Calculated properties

Crystal  Symmetry  System  Theory  Remark  Result
PdWP₂  P6₃/mmc  -  PBEsol+DMFT  -  largest long-lived d-shell local moment in the paramagnetic state 0.020 Bohr magnetons; largest instantaneous d-electron local moment 0.814 Bohr magnetons
ZrNbCoSi₂  I4̄m2  point defect Al_Co, 1 in 5  PBEsol+DMFT  -  largest long-lived d-shell local moment in the paramagnetic state 0.688 Bohr magnetons; largest instantaneous d-electron local moment 1.737 Bohr magnetons
Ag2FeGeSe4  Pm  -  PBEsol+DMFT  -  largest long-lived d-shell local moment in the paramagnetic state 3.817 Bohr magnetons; largest instantaneous d-electron local moment 3.859 Bohr magnetons
BaMnZnSe₃  Cmcm  -  PBEsol+DMFT  not the ground state  largest long-lived d-shell local moment in the paramagnetic state 4.831 Bohr magnetons; largest instantaneous d-electron local moment 4.848 Bohr magnetons
Ba₃FeTa₂O₉  P3̄m1  -  PBEsol+DMFT  -  largest long-lived d-shell local moment in the paramagnetic state 3.826 Bohr magnetons; largest instantaneous d-electron local moment 3.854 Bohr magnetons
Ge₄RuP₄  P1  -  PBEsol+DMFT  -  largest long-lived d-shell local moment in the paramagnetic state 0.000 Bohr magnetons; largest instantaneous d-electron local moment 1.355 Bohr magnetons
Mn₃SnC  Pm3̄m  -  PBEsol+DMFT  -  largest long-lived d-shell local moment in the paramagnetic state 2.923 Bohr magnetons; largest instantaneous d-electron local moment 3.238 Bohr magnetons
Pd₆InSb  P6̄m2  -  PBEsol+DMFT  -  largest long-lived d-shell local moment in the paramagnetic state 0.014 Bohr magnetons; largest instantaneous d-electron local moment 0.679 Bohr magnetons
TcPdO4  P21/c  -  PBEsol+DMFT  -  largest long-lived d-shell local moment in the paramagnetic state 0.582 Bohr magnetons; largest instantaneous d-electron local moment 1.806 Bohr magnetons; quasiparticle mass enhancement 1/Z 1.535
ZrCoCu₄  F4̄3m  neutral point defect V_Co, 24-atom cell  PBEsol+DMFT  -  largest long-lived d-shell local moment in the paramagnetic state 0.789 Bohr magnetons; largest instantaneous d-electron local moment 1.573 Bohr magnetons
Fe₆Co  R3̄m  (0001)-oriented surface, 5.7 Å film  PBEsol+DMFT  -  largest long-lived d-shell local moment in the paramagnetic state 2.619 Bohr magnetons; largest instantaneous d-electron local moment 2.813 Bohr magnetons
CoPtCu₄  P3̄m1  (101̄0)-oriented surface, 4.5 Å film  PBEsol+DMFT  -  largest long-lived d-shell local moment in the paramagnetic state 1.540 Bohr magnetons; largest instantaneous d-electron local moment 1.855 Bohr magnetons; quasiparticle mass enhancement 1/Z 4.266